Calculations on a gain peak (mostly the O-H stretch of weakly hydrogen-bonded OH bonded to Ru and Si) in the infrared difference spectrum (after less before, reacting groups only, field normal to the surface, 20 cm-1 line width) of the step O-H* + Ru(EtCp)(dmpd) → O-Ru(dmpd)* + EtCpH (dmpd = 2,4-dimethylpentadienyl) on α-cristobalite SiO2(101) surface with 4.9 single silanol groups per nm² (in-plane cell area of 1.6 nm²) with r²SCAN+rVV10 (remark: not checked against measurements; the product may have lower forms) yield an infrared intensity per cell of a single line as high as the gain peak of 4.1 km/mol.